{"formula": "α-quartz O2Si", "sg": "P3_221", "case": "nearest-neighbor S_O–Na_i pair, charge 0, spin 1/2, about C1 symmetry, nucleus: S with 2 Si at 2.06 to 2.24 Å and 1 Na at 2.69 Å, part of the defect, 2.24 Å from the atom with the most spin", "xc": "PBEsol on HSE06 geometries", "quadrupole coupling eQVzz/h of ³³S [MHz]": -18.4, "net spin on the atom (in its Voronoi cell) [electrons]": 0.029}